When Mg3Ga [R-3m, no. 166] is calculated with DFT (r2SCAN), the formation energy per atom is -0.1 eV/atom.

When Ag2Ti2HfS6 [P-31m] is calculated with DFT (r2SCAN), the formation energy per atom is -1.2 eV/atom.

We ran MACE-MPA-0 (machine-learned potential) on Zr7TaC4N4 [Pm, no. 6] and found that its formation energy per atom is -1.2 eV/atom.

When LuVO3 [Pnma] is calculated with WC (remark: doubtful: it includes the strain energy of another functional's geometry), the formation energy per atom is -3.1 eV/atom.

When Zr6MoRh [I4/mmm, no. 139] is calculated with hybrid DFT (HSE06) (remark: doubtful: it includes the strain energy of another functional's geometry), the formation energy per atom is -0.2 eV/atom.

When YRh2Zn2 [P4/mbm, no. 127] is calculated with hybrid DFT (HSE06) (remark: doubtful: it includes the strain energy of another functional's geometry), the formation energy per atom is -0.7 eV/atom.

When Hf2WTiTe8 [C2/m] is calculated with DFT-LDA (remark: doubtful: it includes the strain energy of another functional's geometry), the formation energy per atom is -0.5 eV/atom.

When Co2Pd3Ni [P3m1, no. 156] is calculated with hybrid DFT (HSE06) (remark: doubtful: it includes the strain energy of another functional's geometry), the formation energy per atom is -0.1 eV/atom.

We ran DFT (r2SCAN) on ZrTi2NiSi4 [Pm] and found that its formation energy per atom is -0.6 eV/atom.

We ran rVV10 on VSiTe [P4/nmm] and found that its formation energy per atom is -0.2 eV/atom.

When PtAu4 [I4/m, no. 87] is calculated with r2SCAN+SOC (remark: doubtful: it includes the strain energy of another functional's geometry), the formation energy per atom is 0.0 eV/atom.

When ScNiGa2 [Cmcm, no. 63] is calculated with optB88-vdW (remark: doubtful: it includes the strain energy of another functional's geometry), the formation energy per atom is -0.6 eV/atom.

We ran DFT (r2SCAN) on ZrBi [P4/nmm, no. 129] and found that its formation energy per atom is -0.4 eV/atom.

When WCr3Al2C2 [P3m1] is calculated with PET-OMat-S (machine-learned potential), the formation energy per atom is -0.2 eV/atom.

When a sheet of ZnSbI [Cmcm] (1 layer) is calculated with DFT-LDA (remark: doubtful: it includes the strain energy of another functional's geometry), the formation energy per atom is -0.4 eV/atom.

When Pt5Ga3 [Pbam, no. 55] is calculated with hybrid DFT (HSE06), the formation energy per atom is -0.7 eV/atom.